Computed values

Task: estimate the GW (G₀W₀@HSE06) result for TiH4As2O9 in I4, tetragonal (start: HSE06).
Answer: calculated band gap 7.0 eV